DFT results

HSE06@PBE run on wurtzite magnesium telluride, +1.5% biaxial strain in the (10-10) plane finished: computed energy gap = 2.97 eV; vs lab value: unstrained MgTe (β, wurtzite, P63mc): band gap = 3.49 eV (direct)